First-principles data

Compound	Symmetry	System	experiment	Method	Remark	Result
TaNbCo4	F-43m	-	-	DFT-PBE	-	electronic density of states near the Fermi level (within about 0.4 eV) 1.524 states/eV per atom; spin polarisation in the vicinity of the Fermi level -7.91 %; largest single-site spin moment (m_max) 0.270 Bohr magnetons
IrRh2Al3	C2/m	(001) surface, 12.6 Å film	-	PET-OMat-S (machine-learned potential)	-	E_surf 1.7 J/m²
(11-20)-oriented AlGaInN3 surface	#156	4.9-Å-thick slab	-	DFT-PBE	-	mean NN distance 1.903 Å; film thickness t from the outermost nuclear positions 3.770 Å; shortest interatomic contact 1.804 Å
NiFeB2	#31	neutral Fe vacancy, supercell of 32 atoms	-	DFT-PBE	-	electronic density of states near the Fermi level (within about 0.4 eV) 0.437 states/eV per atom
hexagonal InGaO3	P63/mmc	(10-10) surface, 5.8 Å film	-	DFT-PBEsol	-	electron affinity (EA) 5.0 eV
rock-salt MnO	Fm-3m	(001) surface, 6.5 Å film	-	optB88-vdW	not the ground state	magnetic moment 2.4 μB per atom
(001)-oriented Nb surface	#229	9.9-Å-thick slab	work function = 4.02 eV (bcc, single crystal, (001) face)	DFT-PBE	-	electron work function 3.6 eV
Mn3MgLi2O8	#166	neutral Li-on-Mn antisite, supercell of 28 atoms	-	DFT-PBE	-	mean outward NN displacement Δr around the defect 0.129 Å; largest atomic shift in the host crystal 0.184 Å
(100)-oriented NiTiSi2 surface	#31	5.7-Å-thick slab	-	DFT-PBE	-	electron work function 4.4 eV
In3ScO6	#146	-	-	MACE-MPA-0 (machine-learned potential)	-	shear modulus (VRH average) 64.80 GPa; Hill-averaged Young's modulus 170.8 GPa; elastic stiffness c11 265.7 GPa; elastic stiffness c12 134.2 GPa; elastic stiffness c13 103.5 GPa; elastic stiffness c33 210.2 GPa
CsCl-type AlRu	-	neutral Ru vacancy, 32-site supercell, μ_Al at the Al-rich limit	-	DFT-PBEsol	-	defect formation enthalpy ΔH_f 0.4 eV
PbSeO3	-	sheet	-	HSEsol	-	electron affinity (EA) 1.9 eV
(001)-oriented In surface	#229	9.5-Å-thick slab	In (I4/mmm): mean surface energy = 0.63 J/m² (generally measured just below the melting point)	DFT-PBE	-	E_surf 0.4 J/m²
Mg6O5S	#10	neutral Mg vacancy (site 2 of 4), 24-atom host supercell, chemical potentials taken from the elemental phases	-	DFT-PBEsol	-	defect formation enthalpy ΔH_f 5.8 eV
(11-20)-oriented Ag2Na3Cl5 surface	#166	6.1-Å-thick slab	-	PET-MAD-S 1.6 (machine-learned potential)	-	E_surf 0.4 J/m²
GaInSSe	#156	two-dimensional crystal, number of layers: 1	-	DFT (LDA)	doubtful: it includes the strain energy of another functional's geometry	E_form -0.5 eV atom⁻¹